DFT results

1. HfTa2Cr8Al (space group P3m1): r²SCAN+SOC DOS within ~0.4 eV of EF 0.716 states/eV per atom